compound & functional & remark & thermodynamic threshold energy at 0 K [eV] \\
\hline
gas-phase ion-pair formation e⁻ + Si(allyl)H3 → Si(allyl)H2⁺ + H⁻ + e⁻ & PBE0-D3(BJ)//ωB97X-D3(BJ) & not checked against measurements & 9.60 \\
gas-phase ion-pair formation e⁻ + Si(NsBu2) → Si⁻ + NsBu2⁺ (rearranged) + e⁻ & PBE0-D3(BJ)//ωB97X-D3(BJ) & not checked against measurements & 6.84 \\
gas-phase dissociative ionization e⁻ + RuMe(CO)2 → RuMe(CO) + CO⁺ + 2 e⁻ & r2SCAN-D4//ωB97X-D3(BJ) & not checked against measurements & 15.78 \\
gas-phase dissociative electron attachment e⁻ + AlEt → Al + C2H5⁻ & B2GP-PLYP-D3(BJ)//ωB97X-D3(BJ) & not checked against measurements & 3.04 \\